Calculated properties

monoclinic LaBS$_{3}$ (P2$_{1}$/m, no. 11) by r2SCAN → nearest neighbours (B–S) 1.80 Å, nearest neighbours (La–S) 2.95 Å
Ti4AlCO2 (P63/mmc) by r2SCAN → nearest neighbours (Ti–C) 2.08 Å, nearest neighbours (Ti–O) 2.16 Å, nearest neighbours (Ti–Al) 2.77 Å
monoclinic MnTlCsCl$_{4}$ (P2$_{1}$/m, no. 11) by r2SCAN+U+rVV10 shifted to the HSE06 gap → refractive index at 589 nm (along b) 1.82, refractive index at 589 nm (at 47° from a) 1.85, refractive index at 589 nm (at 23° from c) 1.87
SnN2 (Pa-3) by r2SCAN → electron density of states mass 2.7 m_e, effective density of conduction states at 300 K 1.1e+20 per cm³, distance to the next conduction band 1.67 eV, hole mass 0.61 m_e, hole density of states mass 1.6 m_e, effective density of valence states at 300 K 5.1e+19 per cm³